Crystal	Symmetry	Case	Method	Result
C3H5AuClN	P2_1/m	at 4 GPa	HSE06+D3	conduction-band effective mass 1.61 m0
LiAlO2 (lithium aluminate)	P6_3/mmc	at 4 GPa	M05-2X	calculated bandgap 8.77 eV